Computed values

Formula; Case; Method; Remark; E(+1/0) − E_V in terms of the 4H-SiC valence band edge [eV]; E(0/-1) − E_V in terms of the 4H-SiC valence band edge [eV]
O vacancy with added F near the interface of SiO2 on the polar faces of 4H-SiC; 2.6 Å into the amorphous SiO2 from interface 1, the Si face, (0001), of 4H-SiC against SiO2; HISS; "one site in one model; the passivant doesn't stay bonded at the defect; a nearby site is lower; a lower state of another sort isn't counted; the same calculation in HSE06 missed its lab check"; 2.02; 3.03